| formula | symmetry | theory | remark | ΔEf [eV/atom] |
|---|---|---|---|---|
| GePd₂Pt₂Si₃ | Pm, #6 | PBE | - | -0.54 |
| InGaSb2 | P3m1 | PBEsol | - | -0.07 |
| HgLiNaTe₂ | P-4m2, #115 | PET-OMAD-S (machine-learned potential) | - | -0.52 |
| C₃HfVW | P3m1, #156 | PBEsol | doubtful: it includes the strain energy of another functional's geometry | -0.45 |